Simulation summary

Within RPBE//r²SCAN+rVV10, the reaction 1/2 O2(g) → O(surface) on Ge(110) surface with each top-layer Ge bonded to one H, after 17.7 O/nm² are adsorbed (A = 1.36 nm² per surface cell) (remark: r2SCAN+rVV10 missed its lab check on metals; a rebuilt layer, which a real surface needn't reach) is found to have an integral reaction energy at this coverage, averaged from zero coverage of -2.21 eV and a ΔE$_r$ averaged over the coverage interval starting at 8.8 nm⁻² and ending at this coverage of -2.01 eV.
Within RPBE//rev-vdW-DF2, the dissociation of adsorbed CH$_3$CH$_2$OH to adsorbed CH$_3$CHOH and H on Mo(110) with 2.3 preadsorbed acetylacetonate ligands per nm² (1.75 nm² cell, acac: acetylacetonate) (remark: the layer has a lower arrangement that the search missed; the reactant is unbound in this method, so this means little) is found to have an activation barrier relative to the adsorbed reactant of 1.30 eV.
O trapped at a vacancy of Si in CoSi$_2$ (Fm$\bar{3}$m) was studied in r2SCAN (remark: not checked against measurements), where its base-10 logarithm of the number of vacancies per host atom needed to bind half of the oxygen atoms at 100 °C equals -5.5, its base-10 logarithm of the number of vacancies per host atom needed to bind half of the oxygen atoms at 400 °C equals -2.9 and its base-10 logarithm of the number of vacancies per host atom needed to bind half of the oxygen atoms at 800 °C equals -1.7.
Within r²SCAN+rVV10, a surface Zr atom (bonded to 7 O, and to S of the adsorbate; 1.5 Å below the adsorbate-free surface's top heavy atom) beside reacted MeSH (split into CH3S (on Zr) and H (on O)) on clean monoclinic ZrO$_2$($\bar{1}$11) slab (adsorption density 0.75 nm⁻²) (remark: other products may be lower) is found to have a minimum Zr–O bond length of 2.06 Å, a max. Zr-O bond distance of 2.30 Å and a Zr–S bond length to the adsorbate of 3.06 Å.
A Si–vacancy defect pair (Si$_{Ga}$–Vac$_{As}$) in GaAs (charge 0, Cs symmetry, local vibrational mode: the highest of 3) was studied in r2SCAN, where its harmonic vibrational frequency shift on substituting ³⁰Si for the defect's ²⁸Si equals -7.5 cm^-1.
A Mg–Y defect pair (Mg$_{Hf}$–Y$_{Hf}$) in polar orthorhombic HfO$_2$ (Pca2$_1$) (ground-state configuration in each charge state) was studied in r2SCAN (remark: not checked against measurements), where its E(−1/0) - E$_{VBM}$ equals 0.26 eV, its pressure dependence of the (0/-1) level above E$_V$, d(E$_T$ − E$_V$)/dP equals -1 meV/GPa and its pressure coefficient of the depth of the (0/-1) charge transition level below the conduction band edge equals 12 meV/GPa.
Within r2SCAN, C on O's site next to Ti on In's site in bixbyite In2O3 (Ia-3) (charge +2, C1 symmetry, local vibrational mode: the 2nd highest of 2, mainly a stretch of Ti-C) is found to have a KE(defect C)/KE(mode) of 0.71, a fraction of the mode's kinetic energy on a Ti atom 2.00 Å from the defect's C atom of 0.15, a fractional contribution to the kinetic energy of the mode from one oxygen atom located 1.39 Å from the defect carbon of 0.04 and a vibration angle of the defect's C atom from a ⟨100⟩ direction of 2 degrees.
a single Sb adatom on the Fe(100) surface was studied in transition-state theory on r²SCAN+rVV10 with RPBE's prefactor (remark: this method missed its lab check on barriers), where its per-path rate constant for hopping in the lowest-barrier direction at 25 °C equals 3.7e-09 s⁻¹, its per-path rate constant for hopping in the lowest-barrier direction at 100 °C equals 6e-05 s⁻¹, its per-path rate constant for hopping in the lowest-barrier direction at 250 °C equals 3.8 s⁻¹ and its per-path rate constant for hopping in the lowest-barrier direction at 400 °C equals 1800 s⁻¹.
gaseous PdF(acac)⁻ (doublet, anion of: (acetylacetonato)fluoropalladium) was studied in ωB97X-D3(BJ), where its zero-point vibrational energy (ZPVE) equals 3.081 eV.
Within PBEsol, Pca2₁ Hf$_{0.25}$Zr$_{0.75}$O$_2$ with 6.25% Ga on cation sites, compensated by vacancies on 1.56% of O sites (unstressed, disorder represented by a single Zr$_{23}$Hf$_7$Ga$_2$O$_{63}$ quasirandom cell) (remark: not checked against measurements) is found to have a bulk modulus (Voigt–Reuss–Hill average) of 197 GPa and a VRH shear modulus of 88 GPa.
A C atom (bonded to H, 2 C and Ru, and to Ti of the surface) of intact adsorbed RuCp2 on bare C54-TiSi2(001) (coverage 0.64 per nm²) was studied in r²SCAN on r²SCAN+rVV10 geometries (remark: the thin slab distorts; the surface is metastable, as it has a lower form; partly dissociated, with a bond stretched by over 18%; a bond of the surface opens), where its C Bader charge (ground state) equals -0.32 e, its final-state partial charge on C from Bader analysis, including the charge of the core hole equals -1.20 e and its screening electrons gained by the adsorbate with the core hole (Bader count, which overstates charge transfer) equals 0.73.
A Mg–Na defect pair (Mg$_{Si}$–Na$_{i}$) in α-quartz SiO$_2$ (P3$_2$21) (ground-state configuration in each charge state) was studied in HSEsol (remark: depends on the cell's size; not checked against measurements), where its pressure dependence of the (0/-1) level above E$_V$, d(E$_T$ − E$_V$)/dP equals -10 meV/GPa and its pressure coefficient of the depth of the (0/-1) charge transition level below the conduction band edge equals 114 meV/GPa.